orthorhombic CI4 (space group Fdd2) by r2SCAN+D3(BJ) -> electron effective mass 0.59 m_0
HfTi3C2N2 (space group Pmmm), -1% biaxial strain in the (001) plane by PBEsol -> volume per atom 10.1 Å3/atom
cubic Pd-Al compound PdAl2 (space group Fm-3m), -1% biaxial strain in the (110) plane by HSE12s -> density of electronic states g(E) within roughly 0.2 eV on either side of the Fermi level 0.327 states/eV per atom, mean magnitude of the group velocity on the Fermi surface 12.40 10⁵ m/s, strain energy 2.245 meV per atom, mean in-plane stress (negative in compression) -2.016 GPa
trigonal LaHBrI (space group P-3m1), on the lattice of YHBrI by r2SCAN+D3(BJ) -> calculated direct gap E_g,dir 3.236 eV
tetragonal Fe2Ca3O5Br2 (space group I4/mmm) by r2SCAN -> net magnetic moment μ 0.78 μ_B/atom
Mn2Ir2Co2GaSi (space group P-4m2) by HSE03 -> density of electronic states g(E) within roughly 0.2 eV on either side of the Fermi level 0.260 states/eV per atom, spin polarization P close to the Fermi level 9.12 %, largest atomic spin magnetic moment 3.778 Bohr magnetons
tetragonal La2Ir4GeSn3 (space group P-4m2) by TM (remark: doubtful: it includes the strain energy of another functional's geometry) -> formation energy -0.65 eV atom⁻¹
hexagonal diamond Si (space group P63/mmc), +2.25% shear strain between [0001] and [1-100] by PBEsol (remark: doubtful: the gap is so narrow that the bands may be inverted) -> electron effective mass 0.27 m_0; vs lab value: unstrained Si (phase not stated): electron mass = 0.19 m_e (lowest value of the anisotropic mass)
rhombohedral Cu-Co-Sn compound Cu2CoSn (space group R3m), at 2.5 GPa by PBEsol -> volume per atom 13.1 Å3/atom
triclinic C16H11ClO (space group P1), +1.5% uniaxial strain along [010] by rVV10 -> calculated energy gap 2.14 eV
monoclinic vanadium molybdenum boride (VMoB2) (space group Cc) by BLYP -> density of electronic states g(E) within roughly 0.4 eV on either side of the Fermi level 0.466 states/eV per atom
hexagonal LaSeF (space group P6_3/mmc) by PET-OMat-S (machine-learned potential) -> volume per atom 21.5 Å3/atom
trigonal ruthenium silver fluoride (RuAgF6) (space group P-31c), at 10 GPa by PBEsol -> volume per atom 11.7 Å3/atom
δ-SnAu, -1% biaxial strain in the (0001) plane by HSEsol -> density of electronic states g(E) within roughly 0.2 eV on either side of the Fermi level 0.296 states/eV per atom, mean magnitude of the group velocity on the Fermi surface 12.93 10⁵ m/s
rhombohedral La2MgSiO6 (space group R-3), -1.2% biaxial strain in the (0001) plane by PBEsol0 -> calculated energy gap 6.12 eV
cubic Sc4GeTe3 (space group Pm-3m) by r2SCAN -> volume per atom 24.4 Å3/atom
Y6N5F (space group C2/m), -2% biaxial strain in the (001) plane by r2SCAN -> distance from nitrogen to the furthest atom in its first coordination sphere 2.446 Å, lattice strain Δd/d_0 of the (001) planes 1.122 %
rhombohedral Zn3HgS2Se2 (space group R3m), +1% biaxial strain in the (0001) plane by r2SCAN -> calculated energy gap 0.61 eV
cubic Pt-Mg compound PtMg7 (space group Fm-3m) by r2SCAN -> formation energy -0.18 eV atom⁻¹
orthorhombic copper cadmium mercury chloride (Cu4CdHgCl8) (space group Amm2) by GFN1-xTB (tight binding) -> G_VRH 5.81 GPa, isotropic Young's modulus in the Voigt–Reuss–Hill (VRH) scheme 15.56 GPa, isotropic Poisson ratio (VRH) 0.339, polycrystalline P-wave velocity 2.405 km s⁻¹, polycrystalline transverse sound velocity 1.188 km s⁻¹
rhombohedral titanium gold carbide (Ti2Au2C) (space group R-3m) by MACE-MPA-0 (machine-learned potential) -> minimum optical phonon frequency ω_min at the Γ point (imaginary modes negative) 41.42 cm⁻¹
cubic Ru-Fe-Al compound Ru2FeAl (space group Fm-3m), +1.6% biaxial strain in the (110) plane, other dimensions held by PBEsol+DMFT (remark: not the ground state) -> largest local d moment surviving at long times in the paramagnet 2.567 Bohr magnetons, highest instantaneous on-site magnetic moment of the d electrons 2.811 Bohr magnetons
2H-TaS2 (space group P6_3/mmc), +2.4% uniaxial strain along [1-100] by HSE06+D3(BJ) -> density of electronic states g(E) within roughly 0.2 eV on either side of the Fermi level 0.606 states/eV per atom, strain energy 6.635 meV per atom, applied uniaxial stress (σ > 0 for tension) 4.790 GPa
hexagonal tungsten iron silicide (W2Fe3Si) (space group P6_3/mmc), spins up-up-down by AM05 -> largest atomic spin magnetic moment 0.939 Bohr magnetons, ΔE vs. the FM-start solution 77.77 meV per Fe atom